thermally activated ALD of MoSi2 on the silicon-terminated (10-11) plane of its hexagonal form, dosing Mo(C6H6)2 and then Si3H8, doses: 10 Pa for 2 s then 100 Pa for 10 s, with 5 s purges / a mean-field microkinetic model on rev-vdW-DF2 (worse than guessing on published processes) (remark: this model missed its lab check; the model has no sink for the precursor's carbon, so any that stays limits growth; no growth of MoSi2, with solid SiC favoured; that may be false, as this functional puts deposition too far uphill; not yet steady) / net Mo growth per cycle (300 °C): 0.0098 atoms/nm² / net Si growth per cycle (300 °C): 0.020 atoms/nm² / net Mo growth per cycle (400 °C): 0.00 atoms/nm² / net Si growth per cycle (400 °C): 0.00 atoms/nm²
MoO2I2/H2 thermal ALD process for Mo on Mo(111), doses: 10 Pa for 2 s then 100 Pa for 10 s, with 5 s purges / a mean-field microkinetic model on rev-vdW-DF2 (worse than guessing on published processes) (remark: this model missed its lab check; a real surface may go on oxidising; by-products leave only because the model's crowding weakens their binding; self-limited growth, with solid MoO2 favoured; the precursor alone deposits more if its residues can form a compound) / net Mo growth per cycle (300 °C): 0.98 atoms/nm²